First-principles data

1. Ag₂ScGaSe₂Te₂ (C2): r²SCAN electron effective mass m* 0.79 mₑ
2. MgCd3Se2Te2 (Amm2): HSE12 electron effective mass m* 0.14 mₑ